Simulation summary

Crystal	Case	Theory	Remark	Result
amorphous Ga-Zn-O with Ga:Zn = 1:2	Zn atom (bonded to 4 O at 1.92 to 2.00 Å), non-defective cell, melt-quench realization 5	HSE06 on r²SCAN geometries	such values missed their lab check; a learned potential made the glass	quadrupole coupling C_Q of ⁶⁷Zn -14.4 MHz
amorphous mixed oxide of indium, gallium and zinc in the atomic proportions 5:1:6	Zn atom (bonded to 4 O; 3.97 Å from the defect) at an O vacancy with one H 3.7 Å away (charge -1; as H on metal; the missing O was bonded to 2 In and 2 Zn; the metals nearest to the vacant site are Zn at 1.8 Å, In at 2.0 Å, Zn at 2.3 Å, In at 2.7 Å and In at 3.4 Å)	HSE06 on r²SCAN geometries	such values missed their lab check; a learned potential made the glass; it may ionize in a larger cell; metals trap two of the electrons, and in HSE06 such forms are almost never as stable as charge +1	quadrupole coupling C_Q of ⁶⁷Zn -23.7 MHz
amorphous Ga-Zn-O with Ga:Zn = 1:5	Zn atom (bonded to 4 O; 3.63 Å from the defect) at an O vacancy holding one H (charge +1; as H on metal; the missing O was bonded to 1 Ga and 2 Zn; nearest metals Ga at 1.8 Å, Zn at 1.9 Å, Zn at 2.4 Å, Zn at 3.3 Å and Zn at 3.6 Å)	LAK on r²SCAN geometries	such values missed their lab check; a learned potential made the glass	quadrupole coupling C_Q of ⁶⁷Zn -26.3 MHz
amorphous mixed oxide of indium, gallium and zinc in the atomic proportions 1:1:4	Zn atom (bonded to 5 O; 2.56 Å from the defect) at an O vacancy with one H 2.1 Å away (charge -1; as H on metal; the missing O was bonded to 1 Ga and 2 Zn; the metals nearest to the vacant site are Ga at 1.5 Å, Zn at 1.6 Å, Zn at 1.9 Å, Ga at 3.3 Å and Zn at 3.4 Å)	r2SCAN meta-GGA	such values missed their lab check; a learned potential made the glass; it may ionize in a larger cell; metals trap two of the electrons, and in HSE06 such forms are almost never as stable as charge +1	quadrupole coupling C_Q of ⁶⁷Zn 19.5 MHz; field-gradient asymmetry η 0.57